At the rVV10 level, V_{W}[0] (site 2 of 2) in MoS8W3 (P-6m2, #187) (36-atom cell) shows a mean outward relaxation of the nearest neighbours around the defect of -0.001 angstrom and a largest displacement magnitude among host-lattice atoms of 0.334 angstrom.